DFT results

Calculations on an Ag-on-Zn substitution in monoclinic Mg2Cd2ZnS5 (Cm, no. 8) (site fraction 1/5) with B3PW91 yield a computed widest gap near the Fermi level of 2.054 eV, a computed gap between filled and empty levels of 1.110 eV, a net spin moment of the cell of 1 μB and a largest spin moment on one atom of 0.230 μB.

Calculations on a neutral In antisite on the Al site in rhombohedral In2Ga4AlAs7 (R3m, no. 160) (simulation box of 56 atoms) with GW (G₀W₀@r2SCAN) yield a computed widest gap near the Fermi level of 0.909 eV and a computed gap between filled and empty levels of 0.909 eV.